First-principles data

PbCd₂Hg₂Se₅ [#119] by PBEsol => volume 30.4 Å³/atom
Au₂Ni₃Sn₂ [#166] by r²SCAN => volume 15.7 Å³/atom
Na3TaSe4 [I-42m], at 1.5 GPa by r²SCAN => volume 30.2 Å³/atom
ScCo₂Cd [#12] by PBEsol => volume 14.2 Å³/atom
spinel CdAl₂O₄ by LDA => volume 10.3 Å³/atom
VPdNi₂Ge₂ [#99], at 15 GPa by HSE06 => volume 12.3 Å³/atom
Ga₂GeSe [#122], at 2 GPa by MACE-MPA-0+D3(BJ) (machine-learned potential) => volume 23.0 Å³/atom
TiTaMnNi [#216], (001) plane strained biaxially by -1% by HSE06 => volume 13.6 Å³/atom
KPbIrH6 [P3m1] by r²SCAN => volume 13.2 Å³/atom
Ir₄S₃OCl₄ [#156] by r2SCAN+rVV10 => volume 18.6 Å³/atom
W₂ZnO₄ [#227] by PET-MAD-S 1.6 (machine-learned potential) => volume 11.1 Å³/atom
BaCuZnAs₂ [#119] by MS-B86bl => volume 21.9 Å³/atom